First-principles data

At the HSE06 level, substitutional N on an O site near the amorphous HfO$_2$/amorphous InGaZn$_4$O$_7$ interface (0.7 Å into the amorphous HfO2 from interface 2, at a site bonded to 3 Hf) (remark: one site in one model; the defect moves or rebonds away from this site; includes a wider rearrangement of the stack; not converged with the cell's size; its depth differs with its charge; this method missed its lab check; includes rebonding) shows a vertical trap level E$_T$ − E$_V$(a-InGaZn$_4$O$_7$) for charge +5 → +4 of 3.18 eV, a vertical trap level E$_T$ − E$_V$(a-InGaZn$_4$O$_7$) for charge +4 → +5 of 0.46 eV and a configuration coordinate displacement ΔQ for the +5/+4 transition of 9.1 amu^½ Å.
According to HSE06, interstitial C near the interface of amorphous Al2O3 on amorphous InGaZn4O7 (1.8 Å into the amorphous InGaZn4O7 from interface 1, bonded to 3 O at charge +4, bonded to 1 O + 2 Zn at charge 0) (remark: one site in one model; a metastable level; the glass itself may hold the carrier; not converged with the cell's size; its depth differs with its charge; this method missed its lab check; includes rebonding) has a vertical trap level E$_T$ − E$_V$(a-InGaZn$_4$O$_7$) for charge +2 → +3 of -0.15 eV, an energy gained by relaxing the defect in charge state +3 from the geometry of charge state +2 of 1.83 eV and a configuration coordinate displacement ΔQ for the +3/+2 transition of 14.8 amu^½ Å.